First-principles data

formula; space group; case; theory; remark; dissolution energy of Zn from bulk Zn (Ru-rich) [eV]; dissolution energy of Zn from bulk Zn (Al-rich) [eV]
RuAl (ruthenium monoaluminide); Pm-3m; Zn incorporated on the Ru sublattice, rich limits set by the pure elements or spontaneous vacancies, ignoring other compounds; r²SCAN; not checked against measurements; 0.32; -1.11